With r2SCAN+rVV10, we obtain for K₃PrHo₂Te₆ (potassium praseodymium holmium telluride) (C2/m) an E(VB) − E(VB−1) of 0.00 eV. Calculations on Y2Ag3SbSe6 (C2/m) with r2SCAN yield an E(VB) − E(VB−1) of 0.68 eV. Calculations on YTaON₂ (Pnma) with r2SCAN yield an E(VB) − E(VB−1) of 0.00 eV. With r2SCAN+rVV10, we obtain for Ta3SIBr6 (P3m1) an E(VB) − E(VB−1) of 0.00 eV. Calculations on C₁₂H₁₂N₂O₂ (C2/c) with r2SCAN+rVV10 yield an E(VB) − E(VB−1) of 0.00 eV. With r2SCAN, we obtain for MgCuP (magnesium copper phosphide) (Pnma) an E(VB) − E(VB−1) of 0.07 eV. Calculations on NdSmBr₃ (neodymium samarium bromide) (C2/m) with r2SCAN+rVV10 yield an E(VB) − E(VB−1) of 0.21 eV. Calculations on CuH₁₀C₁₀P₂O₂I (C2) with r2SCAN+rVV10 yield an E(VB) − E(VB−1) of 0.34 eV. With r2SCAN+rVV10, we obtain for ordered Na₀.₂Li₀.₈I (I4/mmm) an E(VB) − E(VB−1) of 0.00 eV. With r2SCAN+rVV10, we obtain for K2TcOCl5 (Pnma) an E(VB) − E(VB−1) of 0.00 eV. With r2SCAN+rVV10, we obtain for Sr₃In₂P₄ (strontium indium phosphide) (Pnnm) an E(VB) − E(VB−1) of 0.01 eV. With r2SCAN+rVV10, we obtain for Ag4IBr3 (I-42m) an E(VB) − E(VB−1) of 0.00 eV. With r2SCAN, we obtain for Zn2TiO4 (Imma) an E(VB) − E(VB−1) of 0.11 eV. With r2SCAN, we obtain for Ca2RhVO6 (P21/c) an E(VB) − E(VB−1) of 0.00 eV. With r2SCAN, we obtain for Li2HfZrPt2Ga2 (P-4m2) an E(VB) − E(VB−1) of 0.02 eV. With r2SCAN, we obtain for ScGa2AlO6 (C2/c) an E(VB) − E(VB−1) of 0.39 eV. With r2SCAN+rVV10, we obtain for C₄H₄N₆ (Fdd2) an E(VB) − E(VB−1) of 0.00 eV. Calculations on KNd(SO₄)₂·H₂O (P2₁/c) with r2SCAN yield an E(VB) − E(VB−1) of 0.00 eV. Calculations on CsYGe₂Cl₈ (P1̄) with r2SCAN+rVV10 yield an E(VB) − E(VB−1) of 0.01 eV. With r2SCAN+rVV10, we obtain for KCaIBr₂ (Cmcm) an E(VB) − E(VB−1) of 0.00 eV. Calculations on Na₂YInBr₆ (sodium yttrium indium bromide) (R3) with r2SCAN+rVV10 yield an E(VB) − E(VB−1) of 1.31 eV. Calculations on LaBi₂O₄At (P4/mmm) with r2SCAN yield an E(VB) − E(VB−1) of 0.70 eV. Calculations on BaSrYNbO₆ (P1̄) with r2SCAN yield an E(VB) − E(VB−1) of 0.00 eV. Calculations on LiAg₂VS₄ (lithium silver vanadium sulfide) (I4̄2m) with r2SCAN yield an E(VB) − E(VB−1) of 0.30 eV. With r2SCAN, we obtain for CuAlW₂O₈ (copper aluminum tungsten oxide) (P2/c) an E(VB) − E(VB−1) of 0.29 eV. Calculations on Bi3AsSe3 (P21/m) with r2SCAN+rVV10 yield an E(VB) − E(VB−1) of 0.20 eV. Calculations on barium orthogermanate (Pnma) with r2SCAN yield an E(VB) − E(VB−1) of 0.00 eV. With r2SCAN, we obtain for MgAl₄O₇ (magnesium aluminum oxide) (C2/c) an E(VB) − E(VB−1) of 0.07 eV. Calculations on NaNbO3 (Pmn21) with r2SCAN yield an E(VB) − E(VB−1) of 0.00 eV. Calculations on C14H11ClN2OS (P-1) with r2SCAN+rVV10 yield an E(VB) − E(VB−1) of 0.07 eV. Calculations on Ra₂MgUO₆ (radium magnesium uranium oxide) (Fm3̄m) with r2SCAN yield an E(VB) − E(VB−1) of 0.00 eV. With r2SCAN+rVV10, we obtain for BaSi₂S₅ (Fd3̄m) an E(VB) − E(VB−1) of 0.00 eV.